Simulation summary

solid Ru(C5H4Me)(CO)2Cl, P21/c molecular crystal with 4 formula units in the primitive unit cell by rev-vdW-DF2 => density ρ 1.965 g/cm3, unique-axis cell parameter 9.878 Å, lowest optic mode frequency at the Brillouin-zone centre 19 cm⁻¹
Ge-doped tetragonal ZrO2 (P42/nmc) with 9.38% of the cation sites substituted, cell and ions relaxed to zero stress, single Zr29Ge3O64 SQS cell by r²SCAN+rVV10 => theoretical density 6.047 g/cm3